| Crystal | Symmetry | Case | Method | Remark | Ionisation energy [eV] | measured |
|---|---|---|---|---|---|---|
| SnSiGe2 | #26 | (010)-oriented surface, 7.1-Å-thick slab passivated with hydrogen | vdW-DF2 | - | 4.63 | - |
| Cu2O | Pn-3m | (311) surface, 5.1 Å film | r2SCAN | - | 5.32 | Cu2O (Pn-3m): ionisation energy = 5.15 eV (photoemission threshold) |
| YInO3 | Pnma | (100) surface, 11.6 Å film | vdW-DF-cx | - | 5.97 | - |
| lithium niobite | #160 | (11-20)-oriented surface, 5.8 Å slab | HSE06 | - | 3.15 | - |
| Pb2Sn2S3Te | #2 | (100)-oriented surface, 6.9 Å slab | HISS | doubtful: the cells may differ in a second way, such as a distortion that only some of them made, so their differences needn't come from the stated change | 5.09 | - |
| In2GeSTe2 | P3m1 | (11-20) surface, 4.1 Å film | r2SCAN | - | 5.26 | - |
| RbReO4 | I41/a | (001) surface, 16.2 Å film | HSE06 | - | 8.69 | - |
| RbLi2InCl6 | R-3 | (11-20) surface, 12.7 Å film | mBEEF | - | 7.87 | - |
| KTaN2 | #122 | (110)-oriented surface, 4.1 Å slab | SCAN+rVV10 | - | 3.82 | - |
| MgBeSn2As4 | #82 | (100)-oriented surface, 8.7 Å slab | r2SCAN | - | 4.69 | - |
| Ga4BAs3Sb2 | #160 | (11-20)-oriented surface, 4.0 Å slab | r2SCAN | - | 5.30 | - |
| In3GaAs4 | #156 | (11-20)-oriented surface, 6.3 Å slab | PBEsol | - | 5.25 | - |
| Ge3SiC | Cm | (010) surface, 3.7 Å film | optB88-vdW | - | 5.03 | - |
| LaZrSbO6 | #149 | (11-20)-oriented surface, 5.4 Å slab | HSE06 | - | 7.56 | - |
| Mg2MnI6 | #162 | 2D slab, 2-layer | SCAN+rVV10 | - | 6.20 | - |
| Sr2GaNbO6 | I4/m | (100) surface, 5.5 Å film | PBEsol | - | 5.03 | - |
| Cd2Zn3S3Se2 | #160 | (11-20)-oriented surface, 6.0 Å slab | PBEsol | - | 5.82 | - |
| CoC4N2H8O4 | #12 | 2D slab, 2-layer | HSE06+D3 | - | 6.52 | - |
| RhClI2 | C2/m | sheet, 2 layers | MS0 | - | 6.01 | - |
| yttrium trifluoride | #165 | (0001)-oriented surface, 10.4 Å slab | r2SCAN | - | 9.23 | - |
| Cs2MnBr6 | #225 | (110)-oriented surface, 11.2 Å slab | HSE06 | - | 7.03 | - |
| Pb2CdS3 | Imm2 | (100) surface, 4.2 Å film | rev-vdW-DF2 | - | 5.27 | - |
| ScInCrF6 | #5 | (100)-oriented surface, 5.8 Å slab | HSE06 | - | 5.85 | - |
| RbHgSbSe3 | P21/c | (001) surface, 8.4 Å film | HSE06 | - | 4.89 | - |